Simulation summary

Crystal & Symmetry & Case & Theory & Phonon-limited resistivity at 77 K by Ziman's formula in r2SCAN, with any correction for spin-orbit coupling [μΩ cm] \\
\hline
Pb$_{2}$Pt & Fm$\bar{3}$m & - & the Boltzmann equation for a metal (r²SCAN, scaled by Ziman's formula, with PBEsol's spin-orbit correction) & 4.90 \\
Sr5Ni2Bi & I4/mcm & - & the Boltzmann equation for a metal (r²SCAN, scaled by Ziman's formula, with PBEsol's spin-orbit correction) & 41.06 \\
NiHf2N2 & I4/mmm & - & the Boltzmann equation for a metal (r²SCAN, scaled by Ziman's formula, with PBEsol's spin-orbit correction) & 2.11 \\
Hf$_{3}$Sn & I4/mmm & - & the Boltzmann equation for a metal (r²SCAN, scaled by Ziman's formula, with PBEsol's spin-orbit correction) & 6.50 \\
1T-Te$_{2}$Ti & - & - & the Boltzmann equation for a metal (r²SCAN, scaled by Ziman's formula, with PBEsol's spin-orbit correction) & 17.54 \\
AuSr$_{2}$ & Pnnm & - & the Boltzmann equation for a metal (r²SCAN, scaled by Ziman's formula, with PBEsol's spin-orbit correction) & 5.85 \\
AgSn4Se8 & R-3m & - & the Boltzmann equation for a metal (r²SCAN, scaled by Ziman's formula, with PBEsol's spin-orbit correction) & 14.22 \\
Ca$_{2}$Ge$_{3}$Pt & P6/mmm & spin-orbit: if heavy & the Boltzmann equation for a metal (r²SCAN, scaled by Ziman's formula, with PBEsol's spin-orbit correction) & 7.59 \\
ScTiNi2Sn2 & P-4m2 & spin-orbit: if heavy & the Boltzmann equation for a metal (r²SCAN, scaled by Ziman's formula, with PBEsol's spin-orbit correction) & 9.96 \\
C$_{4}$Ta$_{3}$Zr & Cmmm & spin-orbit: if heavy & the Boltzmann equation for a metal (r²SCAN, scaled by Ziman's formula, with PBEsol's spin-orbit correction) & 3.40 \\
AuTc$_{5}$Zr$_{6}$ & P$\bar{3}$m1 & spin-orbit: if heavy & the Boltzmann equation for a metal (r²SCAN, scaled by Ziman's formula, with PBEsol's spin-orbit correction) & 2.04 \\
delta-AuSn & - & - & the Boltzmann equation for a metal (r²SCAN, scaled by Ziman's formula, with PBEsol's spin-orbit correction) & 2.96 \\
C$_{3}$Hf$_{2}$Nb$_{2}$ & R$\bar{3}$m & spin-orbit: if heavy & the Boltzmann equation for a metal (r²SCAN, scaled by Ziman's formula, with PBEsol's spin-orbit correction) & 1.93 \\
Pd$_{5}$SnY & P4/mmm & - & the Boltzmann equation for a metal (r²SCAN, scaled by Ziman's formula, with PBEsol's spin-orbit correction) & 1.37 \\
AsTeTh$_{2}$ & R$\bar{3}$m & spin-orbit: if heavy & the Boltzmann equation for a metal (r²SCAN, scaled by Ziman's formula, with PBEsol's spin-orbit correction) & 7.81 \\
InTh$_{2}$ & I4/mcm & - & the Boltzmann equation for a metal (r²SCAN, scaled by Ziman's formula, with PBEsol's spin-orbit correction) & 12.26 \\
La$_{2}$Sb$_{4}$Zn & P$\bar{4}$m2 & - & the Boltzmann equation for a metal (r²SCAN, scaled by Ziman's formula, with PBEsol's spin-orbit correction) & 9.07 \\
GeIrY & Pnma & - & the Boltzmann equation for a metal (r²SCAN, scaled by Ziman's formula, with PBEsol's spin-orbit correction) & 11.91 \\
LiPdBi2 & P-3m1 & - & the Boltzmann equation for a metal (r²SCAN, scaled by Ziman's formula, with PBEsol's spin-orbit correction) & 5.08 \\
PtSbTe & P3m1 & spin-orbit: if heavy & the Boltzmann equation for a metal (r²SCAN, scaled by Ziman's formula, with PBEsol's spin-orbit correction) & 4.50 \\
NiAs-type PbPt & - & spin-orbit: if heavy & the Boltzmann equation for a metal (r²SCAN, scaled by Ziman's formula, with PBEsol's spin-orbit correction) & 4.68 \\
B$_{3}$TiW & Cmcm & spin-orbit: if heavy & the Boltzmann equation for a metal (r²SCAN, scaled by Ziman's formula, with PBEsol's spin-orbit correction) & 1.39 \\
MnP-type TeZr & - & - & the Boltzmann equation for a metal (r²SCAN, scaled by Ziman's formula, with PBEsol's spin-orbit correction) & 14.55 \\
CaGaPt & Pnma & - & the Boltzmann equation for a metal (r²SCAN, scaled by Ziman's formula, with PBEsol's spin-orbit correction) & 8.21 \\
AcRh$_{6}$Sn$_{4}$ & P$\bar{6}$m2 & - & the Boltzmann equation for a metal (r²SCAN, scaled by Ziman's formula, with PBEsol's spin-orbit correction) & 4.89 \\
N$_{4}$WZr$_{4}$ & I4/m & - & the Boltzmann equation for a metal (r²SCAN, scaled by Ziman's formula, with PBEsol's spin-orbit correction) & 4.08 \\
GaHf$_{2}$Sb$_{3}$ & P$\bar{4}$m2 & - & the Boltzmann equation for a metal (r²SCAN, scaled by Ziman's formula, with PBEsol's spin-orbit correction) & 6.76 \\
Ir$_{2}$MgSc$_{3}$ & P$\bar{3}$m1 & spin-orbit: if heavy & the Boltzmann equation for a metal (r²SCAN, scaled by Ziman's formula, with PBEsol's spin-orbit correction) & 2.38 \\
RhTa$_{5}$ & C2/m & - & the Boltzmann equation for a metal (r²SCAN, scaled by Ziman's formula, with PBEsol's spin-orbit correction) & 2.43 \\
PaSc3Pd12 & P4/mmm & - & the Boltzmann equation for a metal (r²SCAN, scaled by Ziman's formula, with PBEsol's spin-orbit correction) & 1.86 \\
HfPV & Pnma & - & the Boltzmann equation for a metal (r²SCAN, scaled by Ziman's formula, with PBEsol's spin-orbit correction) & 4.59 \\
BaHg$_{2}$Sn$_{2}$ & C2/m & - & the Boltzmann equation for a metal (r²SCAN, scaled by Ziman's formula, with PBEsol's spin-orbit correction) & 17.06 \\